First-principles data

DD-PBE0 on HSE06 geometries predicts that Se on O's site in monoclinic HfO2 (P21/c) (charge -1, spin 1/2, on the O site with 3 Hf at a mean 2.08 Å, about C1 symmetry, nucleus: Hf with 7 O at 2.05 to 2.24 Å, 3.48 Å from the atom with the most spin) has a ∫(ρ↑ − ρ↓) dV over the atom's Voronoi cell of 0.013 electrons.
DFT-HSE06 gives the S$_{\mathrm{C}}$-N$_{\mathrm{C}}$ associate in 4H-silicon carbide (4H polytype, charge 0, spin 1/2, on the hexagonal site of C and the quasi-cubic site of C, about Cs symmetry, nucleus: C with 4 Si at 1.84 to 1.89 Å, 1.84 Å from the atom with the most spin) (remark: probably depends on the cell's size) a ∫(ρ↑ − ρ↓) dV over the atom's Voronoi cell of 0.031 electrons, a N$_{s}$↑ − N$_{s}$↓ in the atom's PAW sphere of 0.006 electrons and an atomic p spin population ρ$_{p}$ (PAW sphere) of 0.003 electrons.
r²SCAN on HSE06 geometries predicts that interstitial Cl in diamond cubic Si (Fd-3m) (charge 0, spin 1/2, about C2 symmetry, nucleus: Si with 1 Cl at 2.17 Å and 3 Si at 2.31 to 2.37 Å, with the most spin, mean of 2 alike) (remark: the cell is far too small for this state; sensitive to the k-mesh) has a ∫(ρ↑ − ρ↓) dV over the atom's Voronoi cell of 0.070 electrons.